Calculated properties

Li2Zn2InGa5As8 [Pmm2], (118) surface plane; r2SCAN+rVV10; γ_surf: 0.77 J/m2
CsDySb2TeSe4 [Pnma], (001) surface plane; r2SCAN+rVV10; γ_surf: 0.28 J/m2